DFT results

the gas-phase dissociative ionization e⁻ + BMe2I → BMe2 + I⁺ + 2 e⁻ by B2GP-PLYP-D3(BJ)//ωB97X-D3(BJ) (remark: not checked against measurements) -> thermochemical threshold at 0 K 13.93 eV